DFT results

According to DFT (PBE), P substituting for S in a sheet of MoSSe (25% P) has a work function of 5.60 eV.
At the DFT (PBEsol) level, the (010) facet of TaNbP$_2$ (Pmm2) (film thickness 11.6 Å) shows a work function of 4.76 eV.
According to WC, the (010) facet of Ta$_3$CN$_2$ (Amm2) (film thickness 4.6 Å) has a work function of 4.14 eV.
At the WC level, a slab model of the (111) surface of rhodium (thickness ≈ 11 Å, Ir substituted for the outermost Rh) (remark: doubtful: the pseudopotential, basis or grid may have caused an error) shows a work function of 2.70 eV.